[rev-vdW-DF2 on r2SCAN+rVV10 geometries] single Al atom on freestanding 1H-phase MoS₂ monolayer with both S atoms removed from each of two neighbouring columns (remark: not checked against measurements; leaving the opening costs more): barrier to pass through the sheet from its deepest site = 1.19 eV
[HSE06+rVV10 on r2SCAN+rVV10 geometries] one Co atom on free-standing pristine monolayer GaSe (remark: not checked against measurements): barrier to pass through the sheet from its deepest site = 1.60 eV
[HSE06+rVV10 on r2SCAN+rVV10 geometries] one Mo atom on free-standing monolayer 1H-MoS2 with O in place of one S of the upper face (remark: not checked against measurements; assumes that the spin changes freely): barrier to pass through the sheet from its deepest site = 2.99 eV
[r2SCAN+rVV10] Au single atom on defective free-standing 1H-MoTe₂ monolayer with one missing Mo atom (remark: not checked against measurements; leaving the opening costs more): barrier to pass through the sheet from its deepest site = 2.45 eV
[r2SCAN+rVV10] one Rh atom on a perfect, vacancy-free 1T-PtSe₂ ML sheet (freestanding) (remark: not checked against measurements; may not be converged): barrier to pass through the sheet from its deepest site = 1.58 eV
[RPBE on r2SCAN+rVV10 geometries] Mn single atom on defective free-standing 1H-MoTe₂ monolayer with one missing Mo atom (remark: not checked against measurements; leaving the opening costs more): barrier to pass through the sheet from its deepest site = 4.98 eV
[RPBE on r2SCAN+rVV10 geometries] Mn single atom + V_S(top) in free-standing 1T-SnS₂ monolayer (remark: not checked against measurements; assumes that the spin changes freely; a lower state that displaces an atom of the sheet isn't counted): barrier to pass through the sheet from its deepest site = 1.02 eV
[RPBE on r2SCAN+rVV10 geometries] single Mn adatom on a free-standing pristine InSe monolayer (remark: not checked against measurements; the top is a crossing of two electronic states; may not be converged): barrier to pass through the sheet from its deepest site = 0.65 eV
[rev-vdW-DF2 on r2SCAN+rVV10 geometries] Ti single atom on defective free-standing 1H-MoTe₂ monolayer with one missing Mo atom (remark: not checked against measurements; the top is a crossing of two electronic states; leaving the opening costs more): barrier to pass through the sheet from its deepest site = 5.41 eV
[RPBE on r2SCAN+rVV10 geometries] single Pd atom on free-standing ML 1T-TiS₂ with a top-bottom S vacancy pair at the shortest possible separation (remark: not checked against measurements; the empty opening is metastable; assumes that the spin changes freely): barrier to pass through the sheet from its deepest site = 0.55 eV
[r2SCAN+rVV10] single W adatom on a free-standing pristine GaSe monolayer (remark: not checked against measurements; the top is a crossing of two electronic states): barrier to pass through the sheet from its deepest site = 3.56 eV
[r2SCAN+rVV10] Sc single atom + V_S(top) in free-standing 1T-ZrS₂ monolayer (remark: not checked against measurements; may not be converged): barrier to pass through the sheet from its deepest site = 2.16 eV
[RPBE on r2SCAN+rVV10 geometries] Ta single atom + V_Se(top) in free-standing 1T-PtSe₂ monolayer (remark: not checked against measurements; may not be converged; assumes that the spin changes freely; a lower state that displaces an atom of the sheet isn't counted; a site away from the opening is lower): barrier to pass through the sheet from its deepest site = 3.22 eV
[r2SCAN+rVV10 on rev-vdW-DF2 geometries] V/1H-NbS₂ free-standing monolayer with one S2 double vacancy, both S atoms of a column removed (one V atom) (remark: not checked against measurements; noisy, as this method makes the sheet falsely magnetic; a lower state that displaces an atom of the sheet isn't counted; a site away from the opening is lower): barrier to pass through the sheet from its deepest site = 2.33 eV
[r2SCAN+rVV10] one Sc atom on a perfect, vacancy-free 1T-PtSe₂ ML sheet (freestanding) (remark: not checked against measurements; may not be converged): barrier to pass through the sheet from its deepest site = 1.65 eV
[r2SCAN+rVV10 on rev-vdW-DF2 geometries] Ca single atom on defective free-standing 1H-TaS₂ monolayer with one missing Ta atom (remark: not checked against measurements; leaving the opening costs more; noisy, as this method makes the sheet falsely magnetic): barrier to pass through the sheet from its deepest site = 1.14 eV
[RPBE on r2SCAN+rVV10 geometries] free-standing monolayer 1H-MoS₂ with a 21.8°, S-S-bonded 5-7 tilt boundary and one adsorbed Zn atom (remark: not checked against measurements; the saddle is unconfirmed): barrier to pass through the sheet from its deepest site = 0.67 eV
[RPBE on r2SCAN+rVV10 geometries] single Pt adatom on a free-standing pristine InSe monolayer (remark: not checked against measurements): barrier to pass through the sheet from its deepest site = 2.04 eV
[r2SCAN+rVV10] single Rh atom on freestanding pristine monolayer MoTe₂ in the 1H phase (remark: not checked against measurements): barrier to pass through the sheet from its deepest site = 1.81 eV
[rev-vdW-DF2 on r2SCAN+rVV10 geometries] one Zr adatom on unsupported graphene with a divacancy whose 4 edge carbons are replaced in alternation by N and O (remark: not checked against measurements; assumes that the spin changes freely; leaving the opening costs more): barrier to pass through the sheet from its deepest site = 3.00 eV
[RPBE on r2SCAN+rVV10 geometries] one Fe atom on free-standing monolayer h-BN with a 21.8° tilt boundary of pentagons and heptagons, with N-N bonds (remark: not checked against measurements): barrier to pass through the sheet from its deepest site = 2.44 eV
[rev-vdW-DF2 on r2SCAN+rVV10 geometries] one Pt atom on free-standing monolayer GaS with one S vacancy in the upper face (remark: not checked against measurements; the path crosses beside the opening): barrier to pass through the sheet from its deepest site = 3.94 eV
[RPBE on r2SCAN+rVV10 geometries] one Li atom on free-standing monolayer h-BN with a 21.8° tilt boundary of pentagons and heptagons, with N-N bonds (remark: not checked against measurements): barrier to pass through the sheet from its deepest site = 2.30 eV
[RPBE on r2SCAN+rVV10 geometries] one Ir atom on free-standing pristine monolayer 1H-WSe2 (remark: not checked against measurements): barrier to pass through the sheet from its deepest site = 1.56 eV